With LAK on r²SCAN geometries, we obtain for heavily doped SiGe (F-43m) with 1.56% substitution of Si by P ([P] = 3.7×10²⁰ cm⁻³) (chemically ordered alloy, periodic neutral impurities, r2SCAN lattice of the undoped host, spin-orbit coupling neglected) (remark: not checked against measurements) a dopant scattering strength for electrons 0.04 eV from the band edge at scattering vector 0.57 Å⁻¹, as rms matrix element times cell volume of 11 eV Å³.

With r2SCAN meta-GGA, we obtain for Si₃Ge (space group P-4m2) with 12.5% of the Ge atoms replaced by Te (1.5×10²¹ cm⁻³) (chemically ordered alloy, periodic neutral impurities, r2SCAN lattice of the undoped host, spin-orbit coupling neglected) (remark: not checked against measurements) a dopant scattering strength for electrons 0.20 eV from the band edge at scattering vector 1.14 Å⁻¹, as rms matrix element times cell volume of 160 eV Å³.

Calculations on Hf-substituted InGaZnO₄ (R3m, 25% of the Zn sublattice, 3.1×10²¹ cm⁻³) (gallium and zinc occupying different crystal layers, neutral dopant superlattice, r2SCAN cell parameters of the undoped host, SOC excluded) with LAK on r²SCAN geometries (remark: not checked against measurements) yield a dopant scattering strength for electrons 2.69 eV from the band edge at scattering vector 1.12 Å⁻¹, as rms matrix element times cell volume of 23 eV Å³.

Calculations on O-doped GaN (P63mc, 2.78% of N sites substituted, 1.2×10²¹ cm⁻³) (neutral dopants on a regular lattice, r2SCAN cell of the dopant-free crystal, SOC off) with r2SCAN meta-GGA (remark: not checked against measurements) yield a dopant scattering strength for electrons 1.21 eV from the band edge at scattering vector 0.61 Å⁻¹, as rms matrix element times cell volume of 120 eV Å³.

With HSE06 on r²SCAN geometries, we obtain for Br-doped ZnO (P63mc, 6.25% of O sites substituted, 2.6×10²¹ cm⁻³) (neutral dopants on a regular lattice, r2SCAN cell of the dopant-free crystal, SOC off) (remark: not checked against measurements) a dopant scattering strength for electrons 1.05 eV from the band edge at scattering vector 0.60 Å⁻¹, as rms matrix element times cell volume of 89 eV Å³.

With r2SCAN meta-GGA, we obtain for 4H-SiC (P63mc) with P on 2.08% of the Si sites (1.0×10²¹ cm⁻³) (periodic array of neutral dopants, site beside 4 C (quasi-cubic), at the undoped r2SCAN lattice, site symmetry 3m, no spin-orbit coupling) (remark: not checked against measurements; another form is close in energy, and other methods may prefer it) a dopant scattering strength for electrons 0.00 eV from the band edge at scattering vector 1.18 Å⁻¹, as rms matrix element times cell volume of 18 eV Å³.

Calculations on β-Ga₂O₃:Ta (C2/m, [Ta] = 6.3×10²⁰ cm⁻³, on 1.67% of Ga sites) (ordered neutral dopants, site CN = 6 (O neighbors), undoped-host lattice (r2SCAN), w/o SOC) with LAK on r²SCAN geometries (remark: not checked against measurements) yield a dopant scattering strength for electrons 0.92 eV from the band edge at scattering vector 0.56 Å⁻¹, as rms matrix element times cell volume of 5 eV Å³.

With HSE06 on r²SCAN geometries, we obtain for ZnO (P63mc) with Se on 6.25% of the O sites (2.6×10²¹ cm⁻³) (periodic array of neutral dopants, at the undoped r2SCAN lattice, no spin-orbit coupling) (remark: not checked against measurements) a dopant scattering strength for electrons 1.05 eV from the band edge at scattering vector 0.60 Å⁻¹, as rms matrix element times cell volume of 52 eV Å³.

With TASK on r²SCAN geometries, we obtain for Si-site P-doped Si₃Ge (P-4m2, P/(P+Si) = 0.694%, N_P = 2.5×10²⁰ cm⁻³) (ordered alloy, periodic array of neutral dopants, site beside 4 Si, at the undoped r2SCAN lattice, site symmetry -42m, no spin-orbit coupling) (remark: not checked against measurements; another form is close in energy, and other methods may prefer it) a dopant scattering strength for electrons 0.18 eV from the band edge at scattering vector 0.38 Å⁻¹, as rms matrix element times cell volume of 6 eV Å³.

Calculations on heavily doped InP (F-43m) with 3.7% substitution of P by S ([S] = 7.3×10²⁰ cm⁻³) (periodically arranged neutral impurities, cell dimensions from r2SCAN+rVV10 for the undoped crystal, no spin-orbit interaction) with r2SCAN meta-GGA (remark: not checked against measurements) yield a dopant scattering strength for electrons 0.83 eV from the band edge at scattering vector 0.62 Å⁻¹, as rms matrix element times cell volume of 120 eV Å³.

Calculations on S-substituted InGaZnO₄ (R3m, 6.25% of the O sublattice, 3.1×10²¹ cm⁻³) (crystal with Ga and Zn in separate layers, periodic array of neutral dopants, site beside 1 Ga and 3 Zn, at the undoped r2SCAN lattice, site symmetry 3m, no spin-orbit coupling) with LAK on r²SCAN geometries (remark: not checked against measurements; another form is close in energy, and other methods may prefer it) yield a dopant scattering strength for electrons 2.69 eV from the band edge at scattering vector 1.12 Å⁻¹, as rms matrix element times cell volume of 34 eV Å³.

Calculations on heavily doped InAs (F-43m) with 3.12% substitution of As by Te ([Te] = 5.6×10²⁰ cm⁻³) (periodically arranged neutral impurities, cell dimensions from r2SCAN+rVV10 for the undoped crystal, no spin-orbit interaction) with r2SCAN meta-GGA (remark: not checked against measurements) yield a dopant scattering strength for electrons 1.27 eV from the band edge at scattering vector 0.90 Å⁻¹, as rms matrix element times cell volume of 46 eV Å³.

Calculations on Sc-doped ZnO (P63mc, 6.25% of Zn sites substituted, 2.6×10²¹ cm⁻³) (neutral dopants on a regular lattice, r2SCAN cell of the dopant-free crystal, SOC off) with TASK on r²SCAN geometries (remark: not checked against measurements) yield a dopant scattering strength for electrons 1.05 eV from the band edge at scattering vector 0.60 Å⁻¹, as rms matrix element times cell volume of 21 eV Å³.

With LAK on r²SCAN geometries, we obtain for InGaZnO4 (R3m) with Sn on 11.1% of the In sites (1.4×10²¹ cm⁻³) (crystal with Ga and Zn in separate layers, periodic array of neutral dopants, at the undoped r2SCAN lattice, no spin-orbit coupling) (remark: not checked against measurements) a dopant scattering strength for electrons 1.51 eV from the band edge at scattering vector 0.73 Å⁻¹, as rms matrix element times cell volume of 26 eV Å³.

With LAK on r²SCAN geometries, we obtain for β-phase Ga₂O₃ (C2/m) at a doping level of 3.2×10²¹ cm⁻³ (B substituting for 8.33% of the Ga atoms) (ordered neutral dopants, site CN = 4 (O neighbors), undoped-host lattice (r2SCAN), w/o SOC) (remark: not checked against measurements) a dopant scattering strength for electrons 1.74 eV from the band edge at scattering vector 0.87 Å⁻¹, as rms matrix element times cell volume of 57 eV Å³.

Calculations on La-substituted InGaZnO₄ (R3m, 25% of the In sublattice, 3.1×10²¹ cm⁻³) (gallium and zinc occupying different crystal layers, neutral dopant superlattice, r2SCAN cell parameters of the undoped host, SOC excluded) with LAK on r²SCAN geometries (remark: not checked against measurements) yield a dopant scattering strength for electrons 2.69 eV from the band edge at scattering vector 1.12 Å⁻¹, as rms matrix element times cell volume of 17 eV Å³.